crystal; space group; system; functional; remark; result
Zn₂HfSnN₄; Pc; under uniaxial strain of +0.75% in the [010] direction; PBE; -; "strain energy 0.357 meV per atom; stress along the uniaxial loading direction (positive for tension) 1.126 GPa"
InGaMgO₄; R3m; -; CHGNet 0.3.0 (machine-learned potential); without LO-TO splitting; highest Γ-point phonon frequency 565 cm^-1